First-principles data

According to B3LYP, NbTaP2 (Cm) has a calculated E_gap of 0.00 eV. According to WC, W2MoTa (Pmmm) (lattice parameters set to TaNbW2 values) has a calculated E_gap of 0.00 eV. At the LAK level, MoTi2N3 (P-3m1) shows a calculated E_gap of 0.00 eV. At the GGA-PBEsol level, Zr2NbCN2 (Pm) shows a calculated E_gap of 0.00 eV.